At the rev-vdW-DF2 level, the elementary step Rh(C2H5)(PF3)2* + H* → Rh(PF3)2* + C2H6* on Rh(111) shows a Rh-C distance in the transition state (breaking bond) of 2.27 Å, a C-H distance in the transition state (forming bond) of 1.54 Å, a magnitude of the transition state's imaginary frequency (rigid slab) of 921 cm-1, a net Bader charge on the adsorbate in the transition state of -0.02 e and a zero-point correction to the forward barrier of -0.02 eV.